Calculated properties

| crystal | functional | remark | result |
|---|---|---|---|
| HfMo₂(100)/TiO₂(112) (I4₁/amd) interface | r2SCAN+rVV10 | this method failed a lab check: work of separation | work of separation (WoS) 2.99 J/m^2 |
| Pnma Co2Si(101) on Pnma Sr2Si(001) | r2SCAN+rVV10 | this method failed a lab check: work of separation | work of separation (WoS) 2.42 J/m^2 |
| ZrB₂(101̄1)/NbAs₂(101̄) interface, lattice match 2 | r2SCAN+rVV10 | - | work of separation (WoS) 1.77 J/m^2; shortest interfacial contact distance 2.04 Å; contact potential difference -0.962 eV |
| Fd-3m ZrW2(110) on Fm-3m GeTe(110) | r2SCAN+rVV10 | this method failed a lab check: work of separation | work of separation (WoS) 3.05 J/m^2 |
| Ba₃V₂O₈(011̄2)/GaAs(110) interface | r2SCAN+rVV10 | - | work of separation (WoS) 0.836 J/m^2; shortest interfacial contact distance 2.02 Å; dipole-induced potential shift at the interface -2.07 eV |
| Li₃N(101̄0)/AlSb(110) interface | r2SCAN+rVV10 | - | work of separation (WoS) 0.710 J/m^2; shortest interfacial contact distance 1.81 Å; dipole-induced potential shift at the interface -1.45 eV |
| HgCdTe₂(001) [zincblende (100)]/BaSnO₃(100) interface | r2SCAN+rVV10 | - | work of separation (WoS) 0.507 J/m^2; shortest interfacial contact distance 2.20 Å; dipole-induced potential shift at the interface 0.335 eV |
| LaPt₂(110)/cubic TaN(100) interface | r2SCAN+rVV10 | - | work of separation (WoS) 2.12 J/m^2; shortest interfacial contact distance 2.46 Å; contact potential difference 0.237 eV |
| Ta₂C(0001)/B₆P(011̄2) interface | r2SCAN+rVV10 | this method failed a lab check: work of separation | work of separation (WoS) 5.03 J/m^2 |
| C2/c SrSiO3(10-1) on P63mc CdS(11-20) | r2SCAN+rVV10 | - | work of separation (WoS) 0.600 J/m^2; shortest interfacial contact distance 2.20 Å; dipole-induced potential shift at the interface -0.859 eV |
| Pbcn MgTe2O5(010) on P42/mnm SnO2(101) | r2SCAN+rVV10 | - | work of separation (WoS) 1.35 J/m^2; shortest interfacial contact distance 1.99 Å; dipole-induced potential shift at the interface -0.481 eV |
| Ta₂O₅(111)/RbLuO₂(101̄4) interface | r2SCAN+rVV10 | - | work of separation (WoS) 1.44 J/m^2; shortest interfacial contact distance 1.91 Å; dipole-induced potential shift at the interface 2.30 eV |
| Ar(111)/hexagonal GaN(0001)A interface, lattice match 2 | r2SCAN+rVV10 | - | work of separation (WoS) 0.164 J/m^2; shortest interfacial contact distance 3.03 Å; dipole-induced potential shift at the interface -0.651 eV |
| BeTe(100)/Ca₃Ti₂O₇(100) interface | r2SCAN+rVV10 | - | work of separation (WoS) 1.73 J/m^2; shortest interfacial contact distance 1.50 Å; dipole-induced potential shift at the interface 3.83 eV |
| Pt(100)/Lu₂O₃(110) interface, lattice match 3 | r2SCAN+rVV10 | this method failed a lab check: work of separation | work of separation (WoS) 1.67 J/m^2 |
| P63/mmc Ta2GaC(0001) on Fm-3m Al(111) | r2SCAN+rVV10 | - | work of separation (WoS) 3.95 J/m^2; shortest interfacial contact distance 2.63 Å; contact potential difference 0.927 eV |
| TaS₂(0001)/t-ZrO₂(100) interface | r2SCAN+rVV10 | this method failed a lab check: work of separation | work of separation (WoS) 0.465 J/m^2 |
| Sb(0001)/Cu(111) interface | r2SCAN+rVV10 | - | work of separation (WoS) 1.41 J/m^2; shortest interfacial contact distance 2.66 Å; contact potential difference -0.582 eV |
| K₂PdCl₄(100)/InP(111)B interface, lattice match 2 | r2SCAN+rVV10 | - | work of separation (WoS) 0.347 J/m^2; shortest interfacial contact distance 2.67 Å; dipole-induced potential shift at the interface -1.43 eV |
| I4/mmm Ba3In2O6(001) on P-4m2 AlInP2(100) [zincblende (110)] | r2SCAN+rVV10 | - | work of separation (WoS) 0.666 J/m^2; shortest interfacial contact distance 1.79 Å; dipole-induced potential shift at the interface -1.93 eV |
| CaCN₂(011̄2)/Sb₂Te₂Se(0001) interface | r2SCAN+rVV10 | - | work of separation (WoS) 0.318 J/m^2; shortest interfacial contact distance 3.35 Å; dipole-induced potential shift at the interface -0.0287 eV |
| KTbS₂(101̄4)/InP(110) interface | r2SCAN+rVV10 | - | work of separation (WoS) 0.651 J/m^2; shortest interfacial contact distance 2.61 Å; dipole-induced potential shift at the interface -1.47 eV |
| NdHg(110)/Cu(111) interface, lattice match 3 | r2SCAN+rVV10 | - | work of separation (WoS) 2.51 J/m^2; shortest interfacial contact distance 2.67 Å; contact potential difference -1.53 eV |
| Mg₂Al₂Se₅ homobilayer | r2SCAN+rVV10 | this method failed a lab check: work of separation | reversible work of separation per unit interface area 0.240 J/m^2 |
| P4/mmm TiAlN2(110) [rock salt (100)] on P63/mmc LiO(10-10) | r2SCAN+rVV10 | this method failed a lab check: work of separation | work of separation (WoS) 4.18 J/m^2 |
| Ru₄Si₃(001)/cubic NbN(100) interface | r2SCAN+rVV10 | - | work of separation (WoS) 2.49 J/m^2; shortest interfacial contact distance 2.05 Å; contact potential difference 1.50 eV |
| MgSc₂S₄(110)/SrTiO₃(110) interface, lattice match 2 | r2SCAN+rVV10 | - | work of separation (WoS) 1.00 J/m^2; shortest interfacial contact distance 1.86 Å; dipole-induced potential shift at the interface 0.341 eV |
| tetragonal MoO₂(001)/Sr₄P₂O(001) interface | r2SCAN+rVV10 | this method failed a lab check: work of separation | work of separation (WoS) 2.32 J/m^2 |
| SrBi₂Ta₂O₉(100)/Ge(100) interface | r2SCAN+rVV10 | - | work of separation (WoS) 1.31 J/m^2; shortest interfacial contact distance 1.84 Å; dipole-induced potential shift at the interface 0.888 eV |
| Ni₂Ge(001)/Cu(100) interface, lattice match 2 | r2SCAN+rVV10 | - | work of separation (WoS) 3.67 J/m^2; shortest interfacial contact distance 2.36 Å; contact potential difference 0.227 eV |
| Ni₃Si(100)/monoclinic HfO₂(101̄) interface | r2SCAN+rVV10 | this method failed a lab check: work of separation | work of separation (WoS) 1.79 J/m^2 |
| MgSiN₂(120)/Li₂ZrF₆(101̄1) interface | r2SCAN+rVV10 | - | work of separation (WoS) 1.26 J/m^2; shortest interfacial contact distance 1.70 Å; dipole-induced potential shift at the interface -0.00489 eV |